Calculations on the reaction MoO2Cl2 → MoOCl2* + O* at a full inhibitor layer of thiophene (bound by thiophene → C4H4S*; 2.6 per nm²) on bare molybdenum(110) (1.54 nm² surface unit cell) with optB88-vdW//r²SCAN+rVV10 (remark: not checked against measurements) yield a transition-state energy relative to the separated reactants of -1.18 eV, a surface reaction barrier starting from the adsorbed state of 0.89 eV, a ΔETS = ETS(with inhibitor) − ETS(without inhibitor), best site on each surface of 3.45 eV and a reaction energy before product desorption, relative to the separated reactants of -1.22 eV.

Calculations on the Cl⁻ + MoCl₂Br⁺ ion-pair channel of gas-phase MoCl₃Br under electron impact with ωB97M-V//ωB97X-D3(BJ) (remark: not checked against measurements) yield an Eth (thermochemical, 0 K) of 8.73 eV.

Calculations on H at an interstitial site in amorphous In-Ga oxide (In:Ga = 3:1 at. ratio) (realization no. 7 of the 180-atom cell) with DD-PBE0 (remark: a learned potential made the glass; the activation energy is too high, to judge by measurements) yield an effective long-range hopping barrier with the deepest site as energy zero, charge +1 of 1.27 eV.

With harmonic transition-state theory on r²SCAN+rVV10//rev-vdW-DF2, we obtain for the reaction Ru(acac)3* + O* → Ru(CH3C(O)CHC(CH2)O)(acac)2* + OH* on Ru(10-15) (acac: acetylacetonate) (remark: the same calculation in rev-vdW-DF2 missed its lab check on barriers) a log₁₀(k1/s⁻¹), forward step, per site with θ = 1 for each adsorbed reactant, T = 200 °C of 2.6, a log₁₀(k1/s⁻¹), forward step, per site with θ = 1 for each adsorbed reactant, T = 300 °C of 4.1, a log₁₀(k1/s⁻¹), forward step, per site with θ = 1 for each adsorbed reactant, T = 400 °C of 5.1 and a log10 of the reverse rate coefficient in s⁻¹ per surface site at 300 °C, for unit coverages of the reacting species of -0.4.

Calculations on Sc on In's site in zinc-blende InAs (space group F-43m) (neutral, 1e20 defects/cm³) with PBEsol (partly with r²SCAN force constants) + T-matrix and Boltzmann transport (remark: the same calculation in r2SCAN missed its lab check; the host's gap nearly or wholly closes in this functional) yield a lattice contribution to the thermal conductivity at 200 K of 17.2 W/(m K), a lattice contribution to the thermal conductivity at 400 K of 9.39 W/(m K) and a lattice contribution to the thermal conductivity at 600 K of 6.31 W/(m K).

Calculations on one Rh adatom on free-standing monolayer 1H-MoS₂ with a 21.8° pentagon-heptagon tilt boundary containing S-S bonds (adsorbed state, 120-atom supercell of the sheet) with r²SCAN+rVV10 (remark: the cell has a second, opposite boundary) yield a HOMO energy relative to the vacuum level on the atom's side of -5.50 eV and a LUMO energy relative to the vacuum level on the atom's side of -5.44 eV.

With PBEsol + Boltzmann transport, we obtain for atomically rough fcc Cu(110) (Cu adatoms on random lattice sites, θ = 0.75 ML) (mean value from 2 model surfaces, 108 Å² per periodic surface cell) (remark: the same calculation in r2SCAN missed its lab check) a degree of diffuse electron scattering, 1 - p (0 when purely specular) of 0.267, a direction-averaged (ρ − ρ_bulk)·d per surface of a thick film of 3.50 μΩ cm nm, a thickness-normalised excess resistivity Δρ·d for one surface of a thick film, current in the [11̄0] direction of 3.06 μΩ cm nm and a thickness-normalised excess resistivity Δρ·d for one surface of a thick film, current in the [001] direction of 3.94 μΩ cm nm.

Calculations on perovskite SrTiO3 with 2 Zr for Ti in 8 formula units (one quasi-random cell, stress-free, space group Cc, pseudocubic axes a ≤ b ≤ c, single domain at 0 K and fixed strain) with r²SCAN+rVV10 with PBEsol's Born charges and ε∞ (remark: this method missed its lab check; a very soft mode makes the permittivity uncertain along one axis; functionals disagree over twofold along one direction; the cell is polar, so this may be a frozen ferroelectric's response; omits the quantum motion that keeps real SrTiO3 non-polar) yield a lowest principal static dielectric constant of 48.2, a middle eigenvalue of the static dielectric tensor of 158 and a static dielectric constant εs (largest principal component) of 244.

Calculations on atomic H adsorbed on Si(110), with one H on each top Si atom (coverage 0.80 per nm², reacted: H2 (with H from the surface, unbound)) with r²SCAN+rVV10 (remark: not checked against measurements; other products may be lower) yield a reactive adsorption energy from the gas (negative if exothermic) of -1.21 eV.

With r²SCAN, we obtain for vacancy-mediated migration of Cu in Ta₄N₃ (space group I4/mmm) (ordered alloy, substitutional on the Ta site, paired with a Ta vacancy) (remark: not checked against measurements) a vacancy–solute binding energy, positive for attraction of 0.35 eV.

Calculations on free-standing monolayer GaSe with one Se vacancy in the upper face (supercell containing 63 atoms, periodic in-plane) with HSE06+rVV10 on r²SCAN+rVV10 geometries yield a highest filled level relative to the vacuum (upper face) of -6.02 eV and a lowest empty level relative to the vacuum (upper face) of -3.80 eV.

Calculations on P on Ga's site in zinc-blende GaAs (space group F-43m) (charge +1, Td symmetry, local vibrational mode: the only one, 3-fold degenerate) with r²SCAN (remark: the cell may be too small; may lie within the host's longitudinal optical band) yield a harmonic wavenumber of 299 cm-1 and a harmonic frequency calculated in the 64-atom host supercell with one k-point of 311 cm-1.

With ωB97M-V//ωB97X-D3(BJ), we obtain for dissociative electron attachment to gas-phase AsBr₃ yielding AsBr₂⁻ + Br (remark: not checked against measurements; a ground state's spin is unsure) an Eth (thermochemical, 0 K) of 0.53 eV.

With harmonic transition-state theory on rev-vdW-DF2, we obtain for the reaction CHCH2CH2C* → CCH2CH2C* + H* on Ir(211) (remark: this method missed its lab check on barriers) a log10 of the forward rate coefficient in s⁻¹ at 200 °C of 10.7, a log10 of the forward rate coefficient in s⁻¹ at 300 °C of 11.1, a log10 of the forward rate coefficient in s⁻¹ at 400 °C of 11.4 and a log10 of the reverse rate coefficient in s⁻¹ per surface site at 300 °C, for unit coverages of the reacting species of 5.8.

Calculations on B at the Hf position (B_{Hf}) in monoclinic hafnium oxide (total spin moment of 2 μB in the +1 charge state and 1 μB in the 0 charge state) with HSE (remark: it has rearranged away from the named sites; the same atoms are lower as another defect; the carrier changes its orbital on the way; the host also self-traps holes; from an extrapolated curve; such barriers missed their lab check, and real ones can be far lower) yield a classical hole trapping barrier from configuration-coordinate potential energy curves, defect charge 0 before capture of 0.11 eV and a Marcus barrier for hole capture in charge state 0 of 0.12 eV.

Calculations on the intermediate in the aqueous cleavage of the Mo-O bond of MoO2(OH)-OMoO2OH (a cluster model of MoO3) by NH2OH (by its O) (3 further explicit waters, etchant at 1 mol/L, a path on which the metal first binds the new group; at this point: with the bond whole and a new group other than water on the metal) with ωB97M-V/SMD//B3LYP-D4 yield a Wiberg index of the scissile Mo–O bond to the leaving group of 0.79, a net atomic charge of the molybdenum centre from intrinsic atomic orbitals of 1.92 e and a q_IAO(leaving O) of -0.82 e.